DFT results

| Formula | Space group | System | Theory | Remark | Surface energy [J/m²] |
|---|---|---|---|---|---|
| chromium boride (Cr3B4) | Immm | (100) surface, 4.4 Å slab | DFT-PBE | doubtful | 3.69 |
| SnSSe | Imma | (110) surface, 8.0 Å film | PET-MAD-S 1.6 (machine-learned potential) | - | 0.35 |
| CaBe2Ge2 | P4/nmm | (100) surface, 3.9 Å film | DFT (LDA) | - | 1.13 |
| As1 Ga2 N1 | P3m1 | (11-20) surface, 5.4 Å slab | PET-OMAD-S (machine-learned potential) | - | 0.39 |
| ε-FeSi-type NiSi | - | (001) surface, 8.9 Å slab | DFT-PBEsol | - | 1.08 |
| indium aluminum gallium phosphide (In3AlGaP5) | Cm | (010) surface, 4.0 Å slab | AM05 | doubtful: it includes the strain energy of another functional's geometry | 0.58 |
| tetragonal AgO | - | (001) surface, 6.9 Å slab | DFT-PBEsol | - | 0.78 |
| Ga2AlPAs2 | Cm | (010) surface, 4.0 Å film | DFT-PBEsol | - | 0.64 |
| titanium antimonide (TiSb2) | I4/mcm | (101) surface, 8.7 Å slab | DFT-PBEsol | - | 1.08 |
| Ge1 Pd2 Si1 | P4/mmm | (110) surface, 6.5 Å slab | DFT-PBEsol | doubtful: it includes the strain energy of another functional's geometry | 0.89 |
| PdAu intermetallic | R-3m | (11-20) surface, 7.2 Å slab | SevenNet-l3i5 (machine-learned potential) | - | 1.31 |
| orthorhombic Mo2C | - | (001) surface, 7.8 Å slab | DFT-PBEsol | - | 3.57 |
| cadmium mercury beryllium sulfide (CdHgBe2S4) | P3m1 | (11-20) surface, 3.7 Å slab | PET-OMat-S+D3(BJ) (machine-learned potential) | - | 0.30 |
| gallium aluminum antimonide (GaAlSb2) | P3m1 | (11-20) surface, 8.7 Å slab | PBE+D3(BJ) | doubtful: it includes the strain energy of another functional's geometry | 0.65 |
| nickel oxide (NiO) | Fm-3m | (001) surface, 8.4 Å slab | revPBE | not the ground state; doubtful: it includes the strain energy of another functional's geometry | 0.40 |
| As2 In3 P1 | C222_1 | (110) surface, 5.7 Å slab | DFT-PBEsol | - | 0.65 |